Sr3Mg3Sb4 in I-43d, (110) facet; DFT (r2SCAN); surface energy per unit area 0.26 J/m²
Cd30SnSe21S11 in Cm, (11-1) facet; r²SCAN+rVV10; surface energy per unit area 0.51 J/m²
LiMnPd2 in Fm-3m, (110) surface; DFT (r2SCAN); surface energy per unit area 1.32 J/m²
Ta2WCo3Ga2As in C222, (310) facet, treated as non-magnetic; DFT (r2SCAN) (remark: may be polar); surface energy per unit area 2.73 J/m²
B2O3 (diboron trioxide) in Ia-3, (100) facet; DFT (r2SCAN); surface energy per unit area 0.22 J/m²; vs lab value: B2O3 (phase not stated): mean surface energy = 0.096 J/m² (solid)
calcium-ferrite-type CaGa2O4 in Pnma, (011) facet; DFT (r2SCAN); surface energy per unit area 1.50 J/m²
In3GaN4 in Pmn21, (100) surface; r²SCAN+rVV10; surface energy per unit area 1.79 J/m²
Ti8W17Al7 in Fm-3m, (110) facet; DFT (r2SCAN); surface energy per unit area 2.44 J/m²